Calculated properties

At the MGGAC level, the (11$\bar{2}$0) AgTlO$_2$ surface (No. 166) (3.4 Å film) shows a CBM depth below vacuum of 4.7 eV. According to HSEsol, the (110) surface of Ca2Ni3O8 (C2/m) (15.0 Å film) has a CBM depth below vacuum of 4.5 eV. At the MGGAC level, the (100) Cu$_2$O surface (No. 96) (3.7 Å film) (remark: doubtful: a label or description may not fit the structure that was computed) shows a CBM depth below vacuum of 5.0 eV. In experiments on Cu2O (cuprite, Pn-3m), the electron affinity is 3.1 eV (300 K, approximate value). At the HSE level, the (10$\bar{1}$0) BaSrTe$_2$ surface (No. 166) (8.3 Å film) shows a CBM depth below vacuum of 2.9 eV. At the HSEsol level, the (100) distorted perovskite CaHfS$_3$ surface (3.5 Å film) shows a CBM depth below vacuum of 4.4 eV. At the HSE level, the (010) surface of Mg3SSe2 (Cc) (12.4 Å film) shows a CBM depth below vacuum of 3.0 eV. At the GGA-PBEsol level, the (11$\bar{2}$0) NaLiBe$_2$P$_2$ surface (No. 164) (9.1 Å film) shows a CBM depth below vacuum of 3.3 eV. At the HSE level, the (010) Ta$_2$SnO$_6$ surface (No. 12) (7.7 Å film) shows a CBM depth below vacuum of 2.5 eV. At the HSE level, the (100) Cu$_2$AlBS$_4$ surface (No. 82) (12.7 Å film) (remark: doubtful: the cells may differ in a second way, such as a distortion that only some of them made, so their differences needn't come from the stated change) shows a CBM depth below vacuum of 4.6 eV. At the r²SCAN level, the (010) surface of RbI3 (Pnma) (13.1 Å film) shows a CBM depth below vacuum of 4.0 eV. According to r²SCAN, the (100) surface of AgCuTl2Cl6 (I4/mmm) (6.9 Å film) has a CBM depth below vacuum of 6.2 eV. According to r²SCAN, a two-dimensional crystal of Hf$_5$S$_7$Se$_3$ has a CBM depth below vacuum of 5.0 eV. According to r²SCAN, a two-dimensional crystal of Li$_2$HfCl$_6$ has a CBM depth below vacuum of 3.8 eV. According to GGA-PBEsol, the (110) MgAgCl$_3$ surface (No. 11) (13.1 Å film) has a CBM depth below vacuum of 4.1 eV. At the r²SCAN level, a film, in (110) orientation, of MgGeO$_3$ (about 8 Å thick, with Se for the outermost O) shows a CBM depth below vacuum of 5.0 eV. According to HSE, the (10$\bar{1}$0) CdSnCl$_6$ surface (No. 148) (9.0 Å film) has a CBM depth below vacuum of 5.6 eV. According to HSE, the (110) half-Heusler NaCdAs surface (9.2 Å film) has a CBM depth below vacuum of 3.1 eV. According to HSE03, the (010) KCaBrI$_2$ surface (No. 11) (9.1 Å film) has a CBM depth below vacuum of 2.1 eV. According to HSE, the (11-20) surface of Al5P3AsSb (R3m) (4.0 Å film) has a CBM depth below vacuum of 3.5 eV. According to r²SCAN+SOC, the (001) surface of CaZnSn (Pnma) (4.0 Å film) has a CBM depth below vacuum of 2.3 eV. At the WC level, the (010) AgGeSiP$_3$ surface (No. 8) (7.5 Å film) shows a CBM depth below vacuum of 5.0 eV. At the HSE level, the (010) Ga$_5$AlN$_3$Sb$_3$ surface (No. 8) (16.7 Å film) shows a CBM depth below vacuum of 3.8 eV. According to DFT-LDA, the (11$\bar{2}$0) B$_4$PAs$_2$Sb surface (No. 160) (8.5 Å film) has a CBM depth below vacuum of 4.9 eV. At the HSE06+D3(BJ) level, a two-dimensional crystal of UB$_2$O$_6$ (No. 5) (1 layer) shows a CBM depth below vacuum of 4.3 eV.